First-principles data

Task: estimate the r2SCAN result for an In atom (bonded to 6 O; 3.95 Å from the defect) at an O vacancy holding one H (charge -1; as H on metal; the missing O was bonded to 1 In, 2 Ga and 1 Zn; nearest metals Ga at 2.0 Å, Zn at 2.0 Å, Ga at 2.2 Å, In at 2.4 Å and Zn at 3.3 Å) in InGaZnO₄ in the amorphous phase (remark: such values missed their lab check, which had only other elements; a learned potential made the glass; it may ionize in a larger cell; metals trap two of the electrons, and in HSE06 such forms are almost never as stable as charge +1).
Answer: QCC C_Q for In-115 -172 MHz and quadrupolar asymmetry 0.39